Calculated properties

Within r²SCAN, AlZrRh2 (space group I4/mmm) is found to have a mean ε2 over 800–2500 nm (interband only, no Drude term) of 17.
Mg3SrBa2 (space group P4/mmm) was studied in r²SCAN, where its absorption cross section per particle volume (C_abs/V) for a small sphere immersed in water, 400 to 700 nm equals 30 μm²/μm³ and its absorption cross section per particle volume (C_abs/V) for a small sphere immersed in water, 700 to 1350 nm equals 11 μm²/μm³.